Computed values

HSE gives an Au substitutional on Zr (Au$_\text{Zr}$) in ZrO$_2$ in P4$_2$/nmc, No. 137 (remark: this charge state isn't settled) a d$_{min}$(Au–O), q = -3 of 2.37 angstrom and an off-center displacement of Au (charge state -3) of 0.00 angstrom.
DD-RSH-CAM predicts that an Au substitutional on Ga (Au$_\text{Ga}$) in ZnInGaO$_4$ in R3m, No. 160 (remark: this charge state isn't settled) has a d$_{min}$(Au–O), q = +2 of 1.95 angstrom, an off-center displacement of Au (charge state +2) of 0.57 angstrom, a d$_{min}$(Au–O), q = 0 of 1.96 angstrom, an off-center displacement of Au (charge state 0) of 0.05 angstrom, a d$_{min}$(Au–O), q = -1 of 2.07 angstrom and an off-center displacement of Au (charge state -1) of 0.09 angstrom.
DD-RSH-CAM gives an Au substitutional on Ga (Au$_\text{Ga}$) in α-Ga$_2$O$_3$ in R$\bar{3}$c, No. 167 a d$_{min}$(Au–O), q = -1 of 2.08 angstrom, an off-center displacement of Au (charge state -1) of 0.17 angstrom, a d$_{min}$(Au–O), q = -2 of 2.13 angstrom and an off-center displacement of Au (charge state -2) of 0.67 angstrom.
DD-RSH-CAM gives Au on Hf's site in HfO2 in P42/nmc (remark: this charge state isn't settled) a d$_{min}$(Au–O), q = +3 of 1.90 angstrom, an off-center displacement of Au (charge state +3) of 0.29 angstrom, a d$_{min}$(Au–O), q = -1 of 1.96 angstrom, an off-center displacement of Au (charge state -1) of 0.43 angstrom, a d$_{min}$(Au–O), q = -2 of 2.10 angstrom and an off-center displacement of Au (charge state -2) of 0.22 angstrom.